Simulation summary

[G₀W₀@HSE06 with spin-orbit coupling] cubic actinium arsenide (AcAs) (space group Fm3̄m): signed inversion gap at the G0W0 level (negative when bands are inverted) = 0.64 eV, G0W0 class margin = 0.64 eV
[Boltzmann equation in PET-MAD, on a structure that the potential relaxed and DFT didn't] monoclinic N₃PSn (space group P2₁), temperature: 300: average lattice thermal conductivity at 300 K from the Boltzmann transport equation with a machine-learned potential = 10.94 W/mK, lattice thermal conductivity along the most conductive direction at 300 K from the Boltzmann transport equation with a machine-learned potential = 13.85 W/mK, min. principal κ_L (300 K, BTE, MLIP) = 8.79 W/mK, ratio of maximum to minimum directional lattice thermal conductivity at 300 K from the Boltzmann transport equation with a machine learning interatomic potential = 1.58, directionally averaged lattice thermal conductivity κ_L of the isotopically pure crystal at 300 K from the phonon BTE with an ML potential = 11.10 W/mK, avg. phonon linewidth/frequency (300 K, BTE, ML potential) = 1.39 %
[r²SCAN] monoclinic C₂O₃Sc₆ (space group C2/m): cell volume per atom = 13 Å^3/atom
[r²SCAN] tetragonal scandium sulfide (Sc₂S) (space group P4/nmm) (remark: the magnetic order is undecided): net spin moment = 0.0 μB per atom
[r2SCAN, for the best-conducting or the mean polarisation] tetragonal LaNiCuSn₂ intermetallic (space group P4/nmm) (remark: above a zero of ε1 at 1.52 eV that is too damped to count): lowest plasmon resonance energy (max-conductivity or avg. polarization) = 13.68 eV
[r2SCAN+rVV10, with independent particles] monoclinic AsSc₃Te₂ (space group C2/m): extinction coefficient k of the film at 365 nm = 1.57, film refractive index at 365 nm = 3.08
[r2SCAN+rVV10] HoInO3 (space group P63cm), (11-20) surface: specific surface energy = 1.2 J m-2
[r²SCAN] rhombohedral zinc scandium oxide (Zn₂Sc₂O₅) (space group R3m): calculated energy gap = 3.0 eV
[r2SCAN, on the structure from r2SCAN, of the electrons alone, at long wavelengths] SnAs4O12 (space group Pbcn): r2SCAN refractive index = 1.768, r2SCAN birefringence = 0.089
[PBE0] SrCu2O2 (space group I41/amd): calculated direct gap E_g^dir = 3.91 eV, calculated band gap with SOC = 3.86 eV, ρ_calc = 5.54 g cm⁻³, formation energy ΔE_cp relative to the most competing phases = -12 meV/atom; vs measured: optical gap 3.3 eV (tetragonal, direct, approximate), band gap 3.2 eV (p-type), density 5.54 g/cm³ (single crystal, X-ray density, X-ray diffraction)
[Boltzmann equation in r2SCAN+rVV10] tetragonal calcium magnesium tin arsenide (CaMgSn₂As₄) (space group I4̄): proportion of κ_L due to wave-like phonon tunnelling at 300 K (Boltzmann equation, r2SCAN) = 7.49 %, anisotropy factor κ_lat(max)/κ_lat(min) at T = 300 K from the BTE with the r2SCAN meta-GGA = 1.31, minimum principal component of κ_ph(300 K) from the BTE at the r²SCAN level = 1.42 W/mK, mean ratio of phonon line width to phonon frequency at 300 K (DFT-BTE, r2SCAN) = 2.83 %, average lattice thermal conductivity at 300 K (r2SCAN+rVV10) = 1.71 W/mK
[Boltzmann equation in r2SCAN+U] cubic titanium vanadium oxide (TiV₂O₄) (space group Fd3̄m): coherence fraction κ_C/κ_L at 300 K (r2SCAN+U, BTE) = 2.00 %, average frequency-normalised phonon broadening at 300 K at the r2SCAN+U level = 0.7 %